DFT results

Crystal  Symmetry  System  Functional  Input longitudinal modulus for the AMSET calculation [GPa]
orthorhombic Tl<sub>2</sub>SiTe<sub>3</sub>  Pnma, No. 62  temperature: 600, bands: hse06, carriers: electrons, doping: 19  strained cells' stresses (r²SCAN+rVV10)  37
trigonal Ir<sub>2</sub>PtCs<sub>2</sub>Te<sub>6</sub>  P-31m, No. 162  temperature: 300, bands: hse06, carriers: holes, doping: 19  strained cells' stresses (r²SCAN+rVV10)  70
tetragonal Ga<sub>3</sub>Hg<sub>2</sub>Cu<sub>3</sub>Ge<sub>4</sub>Te<sub>16</sub>  P-4, No. 81  temperature: 600, bands: hse06, carriers: electrons, doping: 19  strained cells' stresses (r²SCAN)  55
cubic ScAgSe<sub>2</sub>  Fd-3m, No. 227  temperature: 300, bands: hse06, carriers: holes, doping: 19  strained cells' stresses (r²SCAN)  102
AgGaTe2  I-42d  temperature: 600, bands: hse06, carriers: electrons, doping: 19  strained cells' stresses (r²SCAN+rVV10)  73
SnGeTeS  R3m  temperature: 300, bands: hse06, carriers: holes, doping: 19  strained cells' stresses (r²SCAN+rVV10)  68
monoclinic Ba<sub>3</sub>C<sub>4</sub>N<sub>2</sub>  P2<sub>1</sub>/c, No. 14  temperature: 900, bands: hse06, carriers: electrons, doping: 19  strained cells' stresses (r²SCAN)  81
monoclinic In<sub>2</sub>Se<sub>3</sub> (indium(III) selenide)  P2<sub>1</sub>, No. 4  temperature: 600, bands: hse06, carriers: electrons, doping: 19  strained cells' stresses (r²SCAN+rVV10)  54
tetragonal AuAg<sub>2</sub>Ge<sub>5</sub>P<sub>6</sub>  I-42m, No. 121  temperature: 900, bands: hse06, carriers: electrons, doping: 19  strained cells' stresses (r²SCAN+rVV10)  138
tetragonal ordered Mg<sub>0.125</sub>Cd<sub>0.875</sub>Te<sub>2</sub>  P-4, No. 81  -  strained cells' stresses (r²SCAN+rVV10)  40
monoclinic ordered CdSbAs<sub>0.25</sub>P<sub>0.75</sub>  C2, No. 5  temperature: 600, bands: hse06, carriers: electrons, doping: 19  strained cells' stresses (r²SCAN)  73
SrNiC2  P41  temperature: 600, bands: hse06, carriers: electrons, doping: 19  strained cells' stresses (r²SCAN)  201
orthorhombic Ta<sub>2</sub>Au<sub>3</sub>Cu<sub>3</sub>Se<sub>8</sub>  C222, No. 21  -  strained cells' stresses (r²SCAN)  62
tetragonal HgLi<sub>2</sub>GeTe<sub>4</sub>  I-42m, No. 121  temperature: 600, bands: hse06, carriers: electrons, doping: 19  strained cells' stresses (r²SCAN)  44
Ba2ZnSe3  Pnma  temperature: 300, bands: hse06, carriers: holes, doping: 19  strained cells' stresses (r²SCAN+rVV10)  75
rhombohedral MgSb<sub>2</sub>Te<sub>4</sub>  R-3m, No. 166  temperature: 300, bands: hse06, carriers: electrons, doping: 19  strained cells' stresses (r²SCAN+D4)  52
orthorhombic ordered SnTe<sub>0.5</sub>S<sub>0.5</sub>  Pmn2<sub>1</sub>, No. 31  temperature: 900, bands: hse06, carriers: holes, doping: 19  strained cells' stresses (r²SCAN)  41
orthorhombic InY<sub>3</sub>Se<sub>6</sub>  Cmc2<sub>1</sub>, No. 36  -  strained cells' stresses (r²SCAN+rVV10)  95
trigonal Te<sub>3</sub>S  P3<sub>1</sub>21, No. 152  temperature: 600, bands: hse06, carriers: electrons, doping: 19  strained cells' stresses (r²SCAN+rVV10)  40
BaLaThAu3Bi4  Cc  temperature: 300, bands: hse06, carriers: holes, doping: 19  strained cells' stresses (r²SCAN)  108
tetragonal SnMgSb<sub>2</sub>  I-42d, No. 122  temperature: 900, bands: hse06, carriers: holes, doping: 19  strained cells' stresses (r²SCAN)  65
Mg3BN3  P4/mmm  -  strained cells' stresses (r²SCAN)  204
YAgCu4O8  I-4  temperature: 900, bands: hse06, carriers: electrons, doping: 19  strained cells' stresses (r²SCAN)  216
orthorhombic InNbCs<sub>4</sub>P<sub>4</sub>  P2<sub>1</sub>2<sub>1</sub>2, No. 18  temperature: 900, bands: hse06, carriers: holes, doping: 19  strained cells' stresses (r²SCAN)  28